Simulation summary

rev-vdW-DF2 run on reaction Hf(CH3O)(MeCp)(CH3)* → Hf(CH3O)(MeCp)* + CH3* on Hf/N-terminated HfN(100) (remark: the saddle has no imaginary mode on a rigid slab) finished: stretched Hf-C bond length in the TS geometry (bond breaking) = 3.41 Å, q_ads(TS), net Bader charge = -0.73 e, zero-point energy contribution to the forward activation barrier = -0.03 eV